DFT results

bare Ru(0001), Cl atom (bonded to 3 Ru of the surface) of reacted WOCl4 (split into Cl3OW (on Ru) and Cl (on Ru)), coverage 0.99 per nm² / r²SCAN+rVV10 (remark: other products may be lower) / shortest Cl(adsorbate)–Ru(surface) bond length 2.41 Å / d_max(Cl–Ru) to the surface 2.51 Å / height z (z = 0 at the top heavy atom of the adsorbate-free surface) 1.9 Å
aluminum in Fm-3m, No. 225, Mg substituting for Al at an intrinsic stacking fault (ISF) on (111) / r²SCAN (VASP) / Bader charge on Mg at the site closest to the fault plane 1.5 e / distance from Mg on the site closest to the fault plane to its nearest Al neighbor 2.854 Å / Mg off-site displacement (site nearest the fault plane) 0.02 Å / Bader charge on Mg in the bulk-like region far from the fault 1.5 e / shortest Mg–Al bond length far from the fault 2.848 Å / off-center displacement of Mg far from the fault 0.00 Å
isolated neutral Be–Te atom pair, lowest-lying state found, classical elastic scattering, repulsive part of the interaction, vs. relative kinetic energy / scalar-relativistic Hartree-Fock (remark: not checked against measurements) / momentum-transfer cross section at 100 eV 2.60 Å² / momentum-transfer cross section at 300 eV 1.40 Å² / momentum-transfer cross section at 1000 eV 0.616 Å² / momentum-transfer cross section at 3000 eV 0.252 Å²
perovskite SrTiO3 with 3 Sr replaced by Ba in a supercell of 4 formula units, lowest arrangement found, (001) film at +1% biaxial strain, space group Pmm2, pseudocubic axes a ≤ b, single domain at 0 K and fixed strain / r²SCAN+rVV10 with PBEsol's Born charges and ε∞ (remark: this method missed its lab check; for one orientation of the dopants; the cell is polar, so this may be a frozen ferroelectric's response; omits the quantum motion that keeps real SrTiO3 non-polar) / average total (electronic + ionic) dielectric constant 171 / static k value in the film thickness direction 431 / static κ along the a axis 41.7 / static dielectric constant along b 41.7 / static ε_r along c 431
amorphous In-Ga-Zn-O (In:Ga:Zn = 3:1:2), O atom (of a hydroxyl; neighbours In at 2.15 Å (which has 6 O), In at 2.17 Å (6 O), Zn at 2.25 Å (5 O); H at 0.970 Å; 0.97 Å from the defect) at interstitial H (charge -1; as a hydroxyl; nearest metals In at 2.6 Å, In at 2.6 Å, Ga at 2.7 Å, Zn at 2.8 Å and In at 3.1 Å) / LAK on r²SCAN geometries (remark: such values missed their lab check; a learned potential made the glass; it may ionize in a larger cell; metals trap two of the electrons, and in HSE06 such forms are almost never as stable as charge +1) / ¹⁷O NMR quadrupolar coupling parameter C_Q -5.66 MHz / quadrupolar asymmetry parameter η_Q 0.64
Si adatom on Ni/Si-terminated fluorite NiSi2(110), ideal truncation of the bulk crystal / r²SCAN (remark: this method missed its lab check on pure metals' adatoms; this ideal face wouldn't be stable in equilibrium) / hopping barrier along [-110] 0.81 eV / migration energy in the [-110] direction referenced to the lowest metastable state on the path 0.12 eV / energy barrier to migration at right angles to [-110] 0.86 eV
neutral aqueous hydrolysis of SiCl(OH)2-Cl at the Si–Cl bond, 3 additional explicit water molecules, pure water, associative mechanism / PBE0-D3(BJ)/SMD//B3LYP-D4 (remark: this method missed its lab check) / ΔG‡(25 °C, largest rise from reactants or any earlier minimum) 40.1 kJ/mol / log10(k_Eyring/s⁻¹) per bond at 25 °C in pure water 5.8
adlayer of COD on Rh(111), 1.57 nm² cell, cod: 1,5-cyclooctadiene / r²SCAN+rVV10//rev-vdW-DF2 (remark: not checked against measurements; the slab's lower magnetic state isn't used) / E_ads per adsorbate at 0.6 nm⁻² (average, negative = bound) -2.63 eV / E_ads per adsorbate at 1.3 nm⁻² (average, negative = bound) -2.50 eV / E_ads per adsorbate at 1.9 nm⁻² (average, negative = bound) -2.39 eV / E_ads per adsorbate at 2.5 nm⁻² (average, negative = bound) -2.08 eV / E_ads per adsorbate at 3.2 nm⁻² (average, negative = bound) -1.89 eV
SiMe3(NHSiMe3) adsorbed on amorphous HfO2 with 6.7 OH per nm², coverage 0.84 × 10¹⁴ cm⁻², molecular state / RPBE-D3//r²SCAN+rVV10 (remark: not checked against measurements; one small patch, and a learned potential made the glass) / E_ads (negative for stable adsorption) -1.19 eV
isolated neutral H–Mo atom pair, lowest-lying state found, classical elastic scattering, repulsive part of the interaction, vs. relative kinetic energy / scalar-relativistic Hartree-Fock (remark: not checked against measurements) / momentum-transfer cross section at 100 eV 1.10 Å² / momentum-transfer cross section at 300 eV 0.516 Å² / momentum-transfer cross section at 1000 eV 0.173 Å² / momentum-transfer cross section at 3000 eV 0.0544 Å²
a-InGaZnO4 (low density, 5.53 g/cc), O atom (bonded to 3 Ga; to 3 Ga and 1 Zn without the defect; 3.30 Å from the defect) at an O vacancy holding two H (charge 0; as two H on metals; the missing O was bonded to 1 In, 1 Ga and 1 Zn; nearest metals Zn at 2.6 Å, In at 2.6 Å, Ga at 2.7 Å, Zn at 2.9 Å and Zn at 3.2 Å) / HSE06 on r²SCAN geometries (remark: such values missed their lab check; a learned potential made the glass) / ¹⁷O NMR quadrupolar coupling parameter C_Q 4.62 MHz
CHC(CF3)O adsorbed on Ir(211) / rev-vdW-DF2 / net Bader charge of the adsorbate -0.51 e / ΔΦ upon adsorption (1 adsorbate per 1.09 nm²) 0.13 eV / highest unscaled harmonic adsorbate frequency ω_max 3000 1/cm
gas-phase reaction Ni(dmap)2 → NiH(dmap) + CH3N(CH3)CH2C(CH3)O, dmap: 1-dimethylamino-2-propoxide / CCSD(T)//PBE0-D3(BJ) (remark: not checked against measurements; a ground state's spin is unsure) / enthalpy change for the reaction at 298 K 270.4 kJ/mol
bond scission in SiHI2* yielding SiI2* + H* on hexagonal MoSi2(10-11) terminated by Si atoms / RPBE//rev-vdW-DF2 (remark: not checked against measurements; the surface itself rearranges; an adsorbate has partly split) / reaction energy for separately adsorbed reactants and products -0.58 eV
Co(acac)2 adsorbed on Al/Co-terminated CoAl(110) precovered with 5.0 CH3 per nm², 1.6 nm² cell, acac: acetylacetonate / RPBE//rev-vdW-DF2 (remark: the same calculation in rev-vdW-DF2 missed its lab check on clean surfaces) / adsorption energy (negative values indicate binding) 0.42 eV
YNi2Si2 in I4/mmm, r2SCAN structure / HSE06 + Boltzmann transport with a constant relaxation time (remark: the same calculation in r2SCAN missed its lab check on Hall coefficients for a constant mean free path; the mean Hall coefficient's sign depends on the scattering that is assumed) / ordinary Hall effect (OHE) coefficient in a weak a-axis magnetic field at 295 K (negative for electrons) 1.38 ×10⁻¹⁰ m³/C / weak-field ordinary Hall constant at 295 K for a c-axis field (positive if hole-like) -1.19 ×10⁻¹⁰ m³/C / directionally averaged low-field Hall coefficient R_0 at T = 295 K 0.522 ×10⁻¹⁰ m³/C
BaTiO3 perovskite, (110) film at +2% biaxial strain, space group Cm, pseudocubic axes a ≤ b, single domain at 0 K and fixed strain / LDA (remark: the same calculation in r2SCAN+rVV10 missed its lab check; the cell is polar, so this may be a frozen ferroelectric's response) / secant permittivity along the film normal between ±1 MV/cm 68.6 / change in out-of-plane polarization from 0 to 1 MV/cm, for the stiffer sign of the field 5.98 μC cm⁻² / capacitive energy density at 1 MV/cm (E ⊥ film plane, stiffer bias direction) 3.09 J/cm³
SrTiO3 perovskite, (001)-oriented film clamped to a SrRuO3 substrate lattice, P1 phase, pseudocubic axes with a ≤ b, monodomain at 0 K and fixed strain / LDA (remark: the same calculation in r2SCAN+rVV10 missed its lab check; a very soft mode makes the permittivity uncertain normal to the film; functionals disagree over twofold along one direction; functionals disagree on how polar it is; the cell is polar, so this may be a frozen ferroelectric's response; its symmetry isn't settled; omits the quantum motion that keeps real SrTiO3 non-polar) / minimum principal static relative permittivity 403 / lower bound on the middle principal static permittivity 330 / highest principal value of the static permittivity tensor 500
amorphous In-Ga-Zn-O (In:Ga:Zn = 2:1:2), O atom (neighbours Ga at 1.87 Å (which has 5 O), Zn at 1.97 Å (4 O), In at 2.23 Å (5 O), In at 2.31 Å (6 O); 2.96 Å from the defect) at an O vacancy (charge 0; the missing O was bonded to 2 In and 2 Zn; nearest metals Zn at 1.6 Å, Zn at 1.7 Å, In at 1.9 Å, In at 2.6 Å and Ga at 3.4 Å) / r²SCAN (remark: not checked against measurements; a learned potential made the glass; with the core hole its sign may differ) / O 1s binding energy shift without final-state effects, relative to the O average in the defect-free film 0.06 eV / initial-state contribution to the O 1s binding energy shift, referenced to the same atom with no defect present -0.24 eV
the reaction CH2OH* → CH2* + OH* on Si-terminated Mo5Si3(110) / r²SCAN+rVV10//rev-vdW-DF2 (remark: not checked against measurements) / reaction energy for separately adsorbed reactants and products -1.43 eV
heavily doped Ge (Fd-3m) with Ga substituting for 1.56% of the host atoms (6.8×10²⁰ cm⁻³), regularly spaced neutral dopants, constrained to the pristine r2SCAN cell, no SO coupling, CBM assigned to the L point / r²SCAN (remark: the same calculation in HSE06 missed its lab check; the band edge that is followed isn't the host's outermost in this method) / calculated ΔE_g on doping (host-like band edges) -0.025 eV
calcium nickel nitride in P42/mmc, No. 131, r2SCAN-relaxed structure / HSE06 + Boltzmann transport with a constant mean free path (remark: the same calculation in r2SCAN missed its lab check; a component's sign depends on the scattering that is assumed; so anisotropic that a polycrystal's value can lie far from the mean; numerically unsure, as it hardly conducts in one direction) / ordinary Hall effect (OHE) coefficient in a weak a-axis magnetic field at 295 K (negative for electrons) 1.89 ×10⁻¹⁰ m³/C / weak-field ordinary Hall constant at 295 K for a c-axis field (positive if hole-like) -0.030 ×10⁻¹⁰ m³/C / directionally averaged low-field Hall coefficient R_0 at T = 295 K 1.25 ×10⁻¹⁰ m³/C
beta-gallium(III) oxide in C2/m, No. 12, H_i, charge +1, Cs symmetry, local vibrational mode: the highest of 3, mainly a stretch of O-H / r²SCAN / fractional contribution of the defect's hydrogen atom to the kinetic energy of the mode 0.91 / mode kinetic energy fraction on O at 1.06 Å from the defect's H 0.08
methyl-terminated OSG (SiCOH) with Me/Si ≈ 0.67 (Si27C18O45H54 cell), reaction Si-CH3 + CH3OH → Si-OCH3 + CH4 of one molecule with one Si-CH3 bond, one representative site, d(Si–C) = 1.83 Å, attacked Si bound to 3 O + 1 C, leaving C to 3 H + 1 Si, ∠Si–C–X = 109°, 111°, 112° / r²SCAN+rVV10 (remark: not checked against measurements; the glass is a bond-switching model) / reactant complex energy with respect to the isolated molecule and the empty glass -0.45 eV
amorphous SiO2 surface bearing 4.1 OH groups per nm², methoxo(methyl)bis(methylcyclopentadienyl)hafnium adsorbed on a full inhibitor layer of butylphosphonic acid (bound by BuPO3H2 + OH* → PC4H10O3* + H2O; 3.4 per nm²), less one molecule per cell,, surface cell area 1.45 nm² / transition-state theory on r²SCAN+rVV10 (remark: not checked against measurements; a better pose may have been missed; one patch of a glass that a learned potential made; the slab has a lower form; with estimated vibrations) / Arrhenius activation energy E_a,des for desorption of the intact molecule, T = 250 °C 0.74 eV / lg(A/s⁻¹) for desorption of the undissociated molecule, T = 250 °C 18.8 / common logarithm of k_des in s⁻¹ for the molecularly adsorbed species leaving intact at 150 °C 9.9 / common logarithm of k_des in s⁻¹ for the molecularly adsorbed species leaving intact at 250 °C 11.6 / common logarithm of k_des in s⁻¹ for the molecularly adsorbed species leaving intact at 350 °C 12.8
TaAs in I41md, free-standing 1.8 nm thick (112) film, 16 atomic layers, unlike faces with the top one Ta-terminated, 300 K, current along [11-1] / PBEsol + non-self-consistent spin-orbit coupling on rescaled r²SCAN geometries (remark: not checked against measurements; functionals differ widely on its moments; run without spin, though it may be magnetic) / ballistic conductance per width G/W at -0.2 eV relative to the Fermi level 2.68 G₀/nm / ballistic conductance per width G/W at -0.1 eV relative to the Fermi level 3.69 G₀/nm / ballistic conductance per width G/W at +0.1 eV relative to the Fermi level 3.07 G₀/nm / ballistic conductance per width G/W at +0.2 eV relative to the Fermi level 2.72 G₀/nm
gaseous NiCl2(NCMe), name: (acetonitrile)dichloronickel / B2GP-PLYP-D3(BJ)//ωB97X-D3(BJ) (remark: not checked against measurements) / ionization energy (adiabatic) 9.48 eV / vertical EA 2.31 eV / AEA (anion consists of loosely bound fragments) 2.91 eV / negative-ion vertical detachment energy (ion made up of loosely held fragments) 4.01 eV
gas-phase dissociative ionization e⁻ + S(OMe)2 → S(OMe)⁺ + OCH3 + 2 e⁻ / PBE0-D3(BJ)//ωB97X-D3(BJ) (remark: not checked against measurements) / 0 K thermochemical limit for the reaction 11.41 eV
an adatom of Au on free-standing monolayer 1T-SnSe2 / HSE06 (remark: such sites, shapes and spins missed their lab check) / total spin magnetisation (q = +1) 0.0 Bohr magnetons / shortest Au–Se bond length, charge state +1 2.42 Å / elevation of the gold atom above the sheet's outer plane of atoms with charge +1 0.43 Å / net Bader charge of Au in the +1 charge state -0.06 e / total spin magnetisation (q = 0) 1 Bohr magnetons / shortest Au–Se bond length, charge state 0 2.51 Å
decomposition of surface-bound BH2Cl to surface-bound BHCl and hydrogen adatom on Mo(110) / RPBE//rev-vdW-DF2 (remark: not checked against measurements) / reaction energy for separately adsorbed reactants and products -0.05 eV
SrGaSn in P63/mmc, r2SCAN structure / PBEsol + Boltzmann transport with a constant mean free path (remark: not checked against measurements) / three-axis average of the transverse orbital MR at a field-mean free path product of 100 T nm 1.6 % / three-axis average of the transverse orbital MR at a field-mean free path product of 1000 T nm 62 % / longitudinal orbital magnetoresistance Δρ/ρ at Bℓ = 100 T nm, averaged over three axes 0.27 % / longitudinal orbital magnetoresistance Δρ/ρ at Bℓ = 1000 T nm, averaged over three axes 7.4 %
clean p(2×2)-reconstructed Si(100) surface with asymmetric (buckled) dimers after uptake of 3.4 Cl atoms/nm², reaction Cl(g) → Cl(surface), 1.18 nm² supercell / RPBE//r²SCAN+rVV10 (remark: r2SCAN+rVV10 missed its lab check on metals) / average reaction energy from zero to this coverage -3.66 eV